Within r²SCAN, Ga5Sb3Se3 (Pmm2) is found to have an orientationally averaged effective hole mass (harmonic average) of 0.206 m_e.
Within N12, RuAl2 (No. 139) is found to have a lowest optical phonon frequency at Γ (imaginary shown as negative) of 238.4 cm-1.